{"compound": "Fe4Pt2Pd2Ni", "system": "(100) thin film, approximately 11 Å thick, indexed in the ordered unit cell, with Mn on the outermost Pd sites", "method": "DFT (PBEsol)", "mean distance to the nearest neighbour [Å]": 2.505, "height between the outermost atoms [Å]": 9.460, "distance from a replaced site to the nearest atom of the rest of the film [Å]": 2.571}